1. RhPt$_{3}$ [Pm$\bar{3}$m], under an applied pressure of 2 GPa: MS0 (remark: doubtful) average Fermi velocity 3.419 10⁵ m/s
2. SnCu$_{2}$Ca [R$\bar{3}$m]: LDA (VWN)+SOC (remark: doubtful) average Fermi velocity 7.909 10⁵ m/s
3. MgScCuPt [P4mm]: DFT-r2SCAN (remark: doubtful) average Fermi velocity 5.986 10⁵ m/s
4. SnAg$_{2}$Mg [P4/mmm]: BEEF-vdW (remark: doubtful) average Fermi velocity 10.23 10⁵ m/s
5. AlIrMoW [Pmmm]: rev-vdW-DF2 (remark: doubtful) average Fermi velocity 3.726 10⁵ m/s
6. Ti$_{2}$S [P$\bar{3}$m1], using the Zr$_{2}$S cell parameters: DFT-HSE06 (remark: doubtful) average Fermi velocity 2.495 10⁵ m/s
7. InSrK$_{2}$ [P4/mmm]: DFT-r2SCAN (remark: doubtful) average Fermi velocity 2.947 10⁵ m/s
8. L21 InAu$_{2}$Y: DFT-HSE06 (remark: doubtful) average Fermi velocity 9.641 10⁵ m/s
9. RhNbTaTi [F$\bar{4}$3m]: HSEsol (remark: doubtful) average Fermi velocity 3.292 10⁵ m/s
10. CaGe [Cmcm]: DFT-PBEsol (remark: doubtful) average Fermi velocity 3.812 10⁵ m/s
11. CoPd3 [P4/mmm]: SOGGA (remark: doubtful) average Fermi velocity 3.567 10⁵ m/s
12. Nb$_{2}$ScSi [P4/mmm]: HISS (remark: doubtful) average Fermi velocity 3.750 10⁵ m/s